Computed values

According to PBEsol ΔSCF on r2SCAN+rVV10 geometries, a surface F atom (bonded to 2 Hf, and to Zr of the adsorbate; 0.8 Å below the adsorbate-free surface's top heavy atom) beside intact adsorbed ZrCl4 on fluorinated monoclinic HfO2(-111), with 18.3 F per nm² (coverage 0.76 per nm²) (remark: its lab check passed, but had no case like this; the surface is metastable, as it has a lower form; partly dissociated, with a bond stretched by over 18%) has a core-level F 1s binding energy (from the vacuum level of the adsorbate-free surface, calibrated to one measured line) of 692.42 eV.